DFT results

Task: estimate the PBEsol result for Zn_Ga in Ru2GaB (space group P21/m) (substitution level 1/8).
Answer: substitution energy E_sub 0.5 eV

Q: What does HSE06 give for Ag_Pd (11-fold site) in BaPd4B (space group Pnma) (substitution level 1/16)?
A: The substitution energy E_sub is 0.8 eV.

Task: estimate the r²SCAN+D3(BJ)-ATM result for Rh_Cu in CuInTe2 (space group I-42d) (substitution level 1/8) (remark: doubtful).
Answer: substitution energy E_sub 1.0 eV

Task: estimate the PBEsol result for Ag_Zn in MgHg2ZnTe4 (space group P3m1) (substitution level 1/4).
Answer: substitution energy E_sub 0.9 eV

Task: estimate the MS0 result for Pb_In (4-fold site) in In2Ga2N3As (space group R3m) (substitution level 1/8) (remark: doubtful: it includes the strain energy of another functional's geometry).
Answer: substitution energy E_sub 2.1 eV

Q: What does r²SCAN+rVV10 give for Sr_K (9-fold site) in Ruddlesden-Popper K3Ni2F7 (substitution level 1/6) (remark: not the ground state)?
A: The substitution energy E_sub is -0.9 eV.

Task: estimate the HSE06 result for P_O in Li3SrNb4O12 (space group Im-3) (substitution level 1/24).
Answer: substitution energy E_sub 5.9 eV

Task: estimate the WC result for Ru substituting for Fe (13-fold site) in Fe5Al8 (space group I-43m) (1 in 10) (remark: doubtful: it includes the strain energy of another functional's geometry).
Answer: substitution energy E_sub -0.4 eV